Computed values

compound & case & theory & remark & result \\
\hline
zinc-blende boron monoarsenide & copper on the boron site, in its lowest form at each charge & r²SCAN & the spin is unsure; not checked against measurements & ε(0/-) − Ev 0.28 eV; d(ET − EV)/dp, 0/-1 level -1 meV/GPa; ∂(E_CBM − ε(0/-1))/∂P -6 meV/GPa \\
amorphous In-Ga-Zn-O (In:Ga:Zn = 4:1:1) & In atom (bonded to 5 O; to 6 O without the defect; 2.52 Å from the defect) at an O vacancy holding one H (charge +1; as H on metal; the missing O was bonded to 2 In, 1 Ga and 1 Zn; nearest metals Ga at 1.6 Å, Zn at 2.1 Å, In at 2.4 Å, In at 2.5 Å and Ga at 3.2 Å) & r²SCAN & not checked against measurements; a learned potential made the glass; without the cell's charged background, about 0.2 eV higher per unit of positive charge; with the core hole its sign may differ & initial-state contribution to the In 1s binding energy shift from the average over In atoms in the defect-free film 0.48 eV; initial-state indium 1s core-electron binding energy minus that of the same atom without the defect 0.42 eV \\
m-hafnia & Wᵢ center, charge +4, atom: W with 7 O at 1.96 to 2.30 Å and 1 Hf at 2.51 Å, part of the defect & HSE06 ΔSCF on r²SCAN geometries & such values missed their lab check, which had only other elements; the ground state's spin is unsure & W 4f BE shift referenced to the tungsten-on-hafnium defect with charge +2 -2.14 eV \\
gas-phase abstraction reaction of O atoms with Sn(CH₃)₄ to give Sn(CH₂)(CH₃)₃ and OH & - & PW6B95-D3(BJ)//ωB97X-D3(BJ) & - & ΔH of reaction at 298 K 1.3 kJ/mol \\